First-principles data

Compound, Symmetry, Case, Method, Remark, Result
Ag3Pd2Mg3, "P-62m, no. 189", "V(Ag)^{0}, supercell size: 24 atoms", r²SCAN+rVV10, -, electronic density of states near the Fermi level (within about 0.4 eV) 0.305 states/eV per atom
Al2BP3, Imm2, -, r2SCAN, -, "calculated direct gap Eg,dir 1.490 eV"
Ta3MoAsP3, Amm2, "V substituting for Mo, 16.7% V", PBEsol, -, electronic density of states near the Fermi level (within about 0.4 eV) 0.318 states/eV per atom
InAgMg2Se4, "I-42m, no. 121", -, HSE06, -, polycrystalline shear modulus in the Voigt-Reuss-Hill approximation 16.12 GPa; isotropic Young's modulus in the Voigt–Reuss–Hill (VRH) scheme 43.59 GPa; elastic tensor component C11 62.32 GPa; elastic tensor component C12 43.30 GPa; elastic tensor component C13 42.65 GPa; elastic tensor component C33 59.70 GPa
ThNa2F6, "P321, no. 150", "(10-10)-oriented surface, film 10.4 angstroms in thickness", OFR2, doubtful: it includes the strain energy of another functional's geometry, γ_surf 0.32 J/m²
NbWMo2, P4/mmm, "neutral W vacancy, 32-atom cell, from the pure elements", r2SCAN, -, formation energy E_f 4.64 eV
Bi2IrMg6, "P31m, no. 157", -, mBEEF, -, electronic density of states near the Fermi level (within about 0.4 eV) 0.329 states/eV per atom
TaSr5Sb3O15, "P3m1, no. 156", -, GAM, doubtful: it includes the strain energy of another functional's geometry, formation enthalpy -2.04 eV atom⁻¹
SnSSe, C2/m, "sheet, 2 layers", r²SCAN+D3(BJ)-ATM, doubtful, me* 0.35 mₑ
Ga7As5Sb2, "Imm2, no. 44", "V(As)^{0} (site 1 of 3), supercell size: 28 atoms", r2SCAN, doubtful, net magnetic moment of the simulation cell (spin only) 0.111 μ_B; maximum site-projected spin moment 0.018 μ_B
Zr8CN2, C2/m, "(010) surface, 3.8 Å film", MS-B86bl, -, workfunction 3.17 eV
Al3GaCo3, "R-3m, no. 166", "In(Ga), sublattice concentration 1/4", PBEsol, -, electronic density of states near the Fermi level (within about 0.4 eV) 0.545 states/eV per atom; spin polarization near the Fermi level 6.55 %; net magnetic moment of the simulation cell (spin only) 2.837 μ_B; maximum site-projected spin moment 0.300 μ_B
SnNi6Te2, "I4mm, no. 107", "(100)-oriented surface, film 3.7 angstroms in thickness", HSE06, -, electronic density of states near the Fermi level (within about 0.2 eV) 0.458 states/eV per atom
PdTiGe, "P-6m2, no. 187", "Ti(Pd)^{0}, relative to the pure elements, supercell of 36 atoms", PET-OMat-S (machine-learned potential), -, formation energy E_f 1.04 eV
SnAuZr6, "Pm-3, no. 200", "Bi(Sn), sublattice concentration 1/4", MS-PBEl, doubtful: it includes the strain energy of another functional's geometry, ΔE_sub 0.61 eV
Al2Co2Si, "P-3m1, no. 164", "Pb(Al), sublattice concentration 1/12", LDA, doubtful: it includes the strain energy of another functional's geometry, ΔE_sub 2.17 eV
CrLi2Cl4, "C2/c, no. 15", -, r2SCAN, not the ground state, lattice parameter along the a axis 10.14 Å; unit cell dimension b 10.14 Å; c-axis lattice parameter 7.423 Å
AuLaO, "P4/nmm, no. 129", "(101)-oriented surface, film 10.6 angstroms in thickness", MS-PBEl, -, ionization potential 3.98 eV
CuHfSc2, "P4/mmm, no. 123", -, PET-OMAD-S (machine-learned potential), without LO-TO splitting, highest-frequency Γ mode without LO–TO splitting 195 cm^-1
Sb2Se2Te, "R-3m, no. 166", "Nb(Sb), sublattice concentration 1/14", SevenNet-0 (machine-learned potential), doubtful: it includes the strain energy of another functional's geometry, ΔE_sub -0.92 eV
copper germanium sulfide, "Imm2, no. 44", "Bi(Cu), sublattice concentration 1/10", PBEsol, -, electronic density of states near the Fermi level (within about 0.4 eV) 0.166 states/eV per atom
Al2GaInN4, "P-42c, no. 112", "Ge(In), sublattice concentration 1/4", LDA, doubtful: it includes the strain energy of another functional's geometry, ΔE_sub 0.95 eV
Cu4Ni2Y, "I4/mmm, no. 139", "(101)-oriented surface, film 11.3 angstroms in thickness", r2SCAN, -, calculated band gap Eg 0.00 eV
delafossite copper gallium oxide, "R-3m, no. 166", "Mn(Cu), Mn doping level: 25%", LDA+U, "doubtful: the moment doesn't fit the electron count, so bands are partly filled on this k-mesh", net magnetic moment of the simulation cell (spin only) 4.143 μ_B; maximum site-projected spin moment 4.083 μ_B